DFT results

According to LAK ΔSCF on r2SCAN geometries, an O atom (neighbours Zn at 1.96 Å (which has 4 O), Zn at 2.00 Å (4 O), In at 2.13 Å (5 O), In at 2.19 Å (5 O)) in amorphous phase of In-Ga-Zn-O with 1:1:4 cation stoichiometry (defect-free, quenched sample 5) (remark: not checked against measurements; a learned potential made the glass) has an O 1s chemical shift in binding energy, referenced to the average of all O sites in the defect-free film of -0.29 eV. According to ωB97M-V/SMD//B3LYP-D4, the aqueous cleavage of the Si-Cl bond of Si(SiH3)3-Cl (a cluster model of silicon after a halogen's etch) by OH⁻ (6 further explicit waters, etchant at 1 mol/L, direct path with no adduct) (remark: this method missed its lab check; rough, as its top isn't a saddle) has an activation free energy at 25 °C (largest rise from the reactants or any earlier minimum) of 28.5 kJ/mol, a log10 k (Eyring, per bond, k in s⁻¹, 25 °C, 1 M etchant) of 7.8 and a log_10 of the per-bond second-order Eyring rate constant (M⁻¹ s⁻¹) at 25 °C in the dilute limit of 7.8.